Task: estimate the r²SCAN result for orthorhombic SrYPt2 [Pmn21, orthorhombic].
Answer: theoretical band gap in the presence of spin-orbit coupling 0.00 eV